Calculated properties

With PBEsol, we obtain for δ-SnAu (-0.5% uniaxial strain along [11-20]) (remark: doubtful: the k-mesh, or the interpolation on it, may be too coarse) a minimum optical phonon frequency ω_min at the Γ point (imaginary modes negative) of 53.41 cm⁻¹, a λep of 0.484 and a 300 K electron mean free path of 10.59 nm.
With WC, we obtain for Na₃HF₂ in Immm a me* of 0.71 mₑ.
Calculations on InTlK₂O₄ in P2/m with MACE-MPA-0+D3(BJ) (machine-learned potential) yield an isotropic shear modulus μ (Hill approximation) of 39.40 GPa, a polycrystalline Young's modulus (Hill) of 101.7 GPa, a Poisson's ratio νH in the Hill approximation of 0.291, a polycrystalline P-wave velocity of 4.617 km/s, an aggregate shear-wave velocity VS of 2.507 km/s and an elastic-constant Debye temperature TD of 335.6 K.
Calculations on MoZrS₂SeTe in P1 with MS0 (remark: doubtful: it includes the strain energy of another functional's geometry) yield a mixing energy relative to Mo₂S₂SeTe and Zr₂S₂SeTe in the Cm structure of 92.67 meV/atom.
With optB88-vdW, we obtain for YSbSe in I4/mmm an electronic density of states near the Fermi level (within about 0.2 eV) of 0.091 states/eV per atom.
Calculations on VTi₃C₂Sb₂ in P3m1 with MS1 yield an electronic density of states near the Fermi level (within about 0.2 eV) of 0.466 states/eV per atom.
With PBEsol, we obtain for CrNb₃C₄ in Pm3̄m an enthalpy of formation of -0.39 eV atom⁻¹.
With HSE06, we obtain for Pb₃Sn₂Se₆ in C2 a calculated lowest direct bandgap of 0.869 eV.
With r²SCAN+D4, we obtain for ordered MgSe₀.₅S₀.₅ in P4/nmm (4 + 4 superlattice) an atomic volume of 18.8 A^3/atom.
Calculations on ordered PbGeS₀.₅Te₁.₅ in R3m with MACE-MPA-0 (machine-learned potential) yield a minimum optical phonon frequency ω_min at the Γ point (imaginary modes negative) of 25.29 cm⁻¹.
Calculations on InBi in P4/nmm with HSE06 (remark: without LO-TO splitting) yield an ω_max(Γ) of 129 cm⁻¹.
Calculations on ordered Mg₀.₄Cd₀.₄Hg₀.₂Te in Imm2 with MACE-MPA-0 (machine-learned potential) yield an enthalpy of formation of -0.59 eV atom⁻¹.
With optB88-vdW, we obtain for AlAuZnCa in Cmc2₁ (remark: doubtful: it includes the strain energy of another functional's geometry) an enthalpy of formation of -0.62 eV atom⁻¹.
Calculations on HfV2C3 in P-3m1 with r2SCAN yield a ρ of 8.703 g/cc, a nearest-neighbor distance averaged over all atoms of 2.136 Å, a unit-cell edge length a of 3.068 Å, a lattice parameter c of 7.408 Å and an avg. NN distance at the V site (6 neighbors) of 2.119 Å.
Calculations on ordered Ba₀.₅Ca₀.₅PdO₃ in Amm2 with DD-PBE0 yield a calculated lowest direct bandgap of 1.554 eV.
Calculations on Ta₃Ti in Immm (at 8 GPa) with HSE06 (remark: without LO-TO splitting) yield an ω_max(Γ) of 241 cm⁻¹.